Computed values

Formula, Space group, Method, Result
trigonal Ca₂In₂Se₅, "P3̄m1, #164", LDA, cell volume per atom 26.9 Å³/atom
tetragonal LiScO₂, "I4̄2d, #122", MGGAC, average electron effective mass 1.00 mₑ